First-principles data

Task: estimate the r2SCAN result for Ga4Ni2Zr3 (C2/m, monoclinic).
Answer: states at the Fermi level per eV per atom of its element (Zr 4d) 0.72, states at the Fermi level per eV per atom of its element (Ni 3d) 0.63, states at the Fermi level per eV per atom of its element (Ga 4s) 0.016 and states at the Fermi level per eV per atom of its element (Ga 4p) 0.24

Q: What does r2SCAN give for Sc4C2ON (I-4m2, tetragonal)?
A: The states at the Fermi level per eV per atom of its element (Sc 3d) is 0.22, the states at the Fermi level per eV per atom of its element (C 2p) is 0.83, the states at the Fermi level per eV per atom of its element (O 2p) is 0.051 and the states at the Fermi level per eV per atom of its element (N 2p) is 0.19.

Q: What does r2SCAN give for Cu5Zn (Amm2)?
A: The states at the Fermi level per eV per atom of its element (Cu 3d) is 0.095 and the states at the Fermi level per eV per atom of its element (Zn 3d) is 0.008.

Q: What does r2SCAN give for GaRh2BaP (I4mm, tetragonal)?
A: The states at the Fermi level per eV per atom of its element (Ba 5d) is 0.16, the states at the Fermi level per eV per atom of its element (Rh 4d) is 0.20, the states at the Fermi level per eV per atom of its element (Ga 4s) is 0.048, the states at the Fermi level per eV per atom of its element (Ga 4p) is 0.16 and the states at the Fermi level per eV per atom of its element (P 3p) is 0.21.

Task: estimate the r2SCAN+rVV10 result for La3CTe (Pnma, orthorhombic).
Answer: states at the Fermi level per eV per atom of its element (La 5d) 0.44, states at the Fermi level per eV per atom of its element (La 4f) 0.062, states at the Fermi level per eV per atom of its element (C 2p) 0.16, states at the Fermi level per eV per atom of its element (Te 5s) 0.009 and states at the Fermi level per eV per atom of its element (Te 5p) 0.036

Task: estimate the r2SCAN+rVV10 result for Ba2AgO (P21/c).
Answer: states at the Fermi level per eV per atom of its element (Ba 5d) 0.70, states at the Fermi level per eV per atom of its element (Ag 4d) 0.023 and states at the Fermi level per eV per atom of its element (O 2p) 0.054

Q: What does r2SCAN give for Rh2PdGa2 (P4/mbm)?
A: The states at the Fermi level per eV per atom of its element (Rh 4d) is 0.49, the states at the Fermi level per eV per atom of its element (Pd 4d) is 0.34, the states at the Fermi level per eV per atom of its element (Ga 4s) is 0.030 and the states at the Fermi level per eV per atom of its element (Ga 4p) is 0.21.

Q: What does r2SCAN give for Cu2TlSe2 (I4/mmm, tetragonal)?
A: The states at the Fermi level per eV per atom of its element (Tl 6s) is 0.056, the states at the Fermi level per eV per atom of its element (Tl 6p) is 0.069, the states at the Fermi level per eV per atom of its element (Cu 3d) is 0.38 and the states at the Fermi level per eV per atom of its element (Se 4p) is 0.62.